First-principles data

crystal	space group	case	functional	remark	result
Ga5PdSc3	P-62m	Pb_Ga (12-fold site), 10% Pb	optB88-vdW	-	density of states within about 0.4 eV of the Fermi level 0.376 states/eV per atom
CaRuGa2	R-3m	-	PBEsol	-	elastic constant C13 36.97 GPa; elastic constant C33 88.77 GPa; elastic constant C44 32.65 GPa; Poisson's ratio (Hill average) 0.310; longitudinal speed of sound in a polycrystal 4.499 km/s; transverse speed of sound in a polycrystal 2.360 km/s
Ge4Si3	I-4m2	neutral H interstitial, 28-atom cell, Si-rich	HSE06	doubtful: it includes the strain energy of another functional's geometry	defect formation energy 1.8 eV
LaCuNiGe2	Cmme	Al substituting for Ge (5-fold site), 1 in 12	r2SCAN	-	substitution energy 0.7 eV
SnInMn	P4/mbm	-	MACE-MPA-0 (machine-learned potential)	-	elastic constant C44 32.02 GPa; highest zone-centre vibration of the computed cell 169.7 cm⁻¹; Poisson's ratio (Hill average) 0.235; longitudinal speed of sound in a polycrystal 3.364 km/s; transverse speed of sound in a polycrystal 1.979 km/s; elastic Debye temperature 238.6 K
Sc2C3N6	R32	-	TASK	-	hole mass (harmonic mean over directions) 0.992 m_e
Cs2Li3GaO4	Ibam	neutral Li vacancy (site 1 of 2), 40-atom cell	r2SCAN	-	theoretical widest gap near the Fermi level 4.557 eV; theoretical gap between filled and empty levels 0.000 eV
ZnAuFe(001) slab	P4/nmm	9.5 Å film	HSE06	doubtful: it includes the strain energy of another functional's geometry	surface energy 1.0 J/m²
Y2MgTe4	I41/amd	-	HSE06	-	theoretical widest gap near the Fermi level 1.267 eV; theoretical gap between filled and empty levels 1.267 eV
Rh5TiSc2B2	P4/mbm	La_Sc, 1 in 8	PBEsol	-	substitution energy 1.9 eV
PtTe5(100) slab	P2/m	10.2 Å film	rVV10	doubtful: it includes the strain energy of another functional's geometry	surface energy 0.4 J/m²
AlAuS2(101) slab	P42/m	12.5 Å film	HSE06	-	ionization potential 7.0 eV
Sc2CuGa2	C2/m	-	r2SCAN	-	density of states within about 0.4 eV of the Fermi level 0.587 states/eV per atom
Pb3Zr5Sb	P63/mcm	In_Pb, 1 in 12	HSE06	-	density of states within about 0.4 eV of the Fermi level 0.395 states/eV per atom
TiBi2	Fddd	(100) surface, 5.7 Å film	PET-MAD-S 1.6 (machine-learned potential)	-	surface energy 0.6 J/m²
NiMnBi2O6	P21/c	neutral F_i, 40-atom cell	HSE06	-	theoretical widest gap near the Fermi level 1.379 eV; theoretical gap between filled and empty levels 0.461 eV; net spin moment of the cell 19 μB; largest spin moment on one atom 2.839 μB
CrFrSe2(11-20) slab	R3m	5.8 Å film	revTPSS	-	largest spin moment on one atom 3.215 μB
IrAg2Zn5	C2/m	Fe substituting for Ir, 1 in 4	HISS	doubtful	net spin moment of the cell 2.517 μB
Cu2Pt(101) slab	I41/amd	10.9 Å film	PBEsol	-	surface energy 2.2 J/m²
Hg4Tl8TeSeO2	C2/m	-	PBEsol	-	volume 28 Å³ per atom
VFe2Ga	Fm-3m	Ge substituting for Ga, 1 in 8	OFR2	-	theoretical gap between filled and empty levels 0.000 eV
Hg2SnGeAs4	I-4	neutral Hg-on-As antisite, 32-atom cell, from the pure elements	PET-OMAD-S (machine-learned potential)	-	defect formation energy 0.8 eV
SrRuPF	P4/nmm	-	PBEsol	-	elastic constant C33 107.7 GPa; elastic constant C44 40.36 GPa; Poisson's ratio (Hill average) 0.277; longitudinal speed of sound in a polycrystal 5.200 km/s; transverse speed of sound in a polycrystal 2.886 km/s; elastic Debye temperature 371.6 K
half-Heusler PdZrGe(110) slab	-	4.3 Å film	mTASK	-	theoretical smallest direct gap 0.999 eV